First-principles data

We ran r²SCAN+U on Ba3FeMoO7 (I4mm) (remark: without LO-TO splitting) and found that its top optical phonon is 761 cm⁻¹. We ran PBE0 on orthorhombic Bi₂TiO₅ (Cmc2₁) (remark: without LO-TO splitting) and found that its top optical phonon is 907 cm⁻¹.